Calculated properties

- MgBeTe2 [I-42d]: HSE06 with spin-orbit coupling where it matters, at 300 K valence-band DOS effective mass m_d* from HSE06 0.64 m_0
- Zr4O [R-3m]: DFT (r2SCAN) ρ 6.26 g/cc, atomisation energy per atom 6.13 eV/atom, DOS at E_F 0.612 per eV per atom
- Ca6PtI10 [P-1]: hybrid DFT (HSE06) computed direct gap E_g^dir 3.16 eV
- LuNi3B2 [P6/mmm]: DFT (r2SCAN) atomic volume 10.7 Å^3/atom
- Zr3TaMo4C8 [P63/mmc]: DFT (r2SCAN) total magnetic moment per atom 0.00 μB/atom
- K7Mo3O13 [P1]: r2SCAN+U bulk modulus 23 GPa
- ThMg2P2 [P-3m1]: hybrid DFT (HSE06) computed E_gap 0.00 eV
- Ni2Ir [Immm]: DFT (r2SCAN) formation enthalpy 0.02 eV/atom
- LiRh6In5 [C2/m]: DFT (PBEsol) total magnetic moment per atom 0.00 μB/atom
- LiCdAlF6 [P6_322], ion: Mn2+: r2SCAN+U, scaled to measurement photoluminescence (PL) emission energy of divalent manganese from r2SCAN with a Hubbard U correction 2.44 eV
- K5TlBi4Se2S8 [R-3m]: r2SCAN+rVV10 ρ 5.05 g/cc, atomisation energy per atom 3.26 eV/atom
- AgIn3As2Te2 [P-4m2], neutral Te vacancy: r2SCAN+rVV10 change in total cell magnetization due to one vacancy 0.00 μ_B
- PdMo13S26 [R3]: HSE06+D3 computed E_gap 1.42 eV
- β-magnesium molybdate: r2SCAN+U formation enthalpy -2.40 eV/atom; vs measured: formation enthalpy -2.425 eV/atom (298 K)
- YAgF4 (102) [Pnma]: DFT (r2SCAN) surface formation energy 0.58 J/m2
- Sr4Ce4O11(O2) [Pm]: r2SCANh computed E_gap 3.62 eV